Compound, Symmetry, Functional, Remark, Energy of mixing from Pb2CdO2Cl2 and Pb2CdO2I2 in the C2/m structure [meV/atom]
CdPb₂O₂ICl, Cm, hybrid DFT (HSE06), doubtful: it includes the strain energy of another functional's geometry, 8.786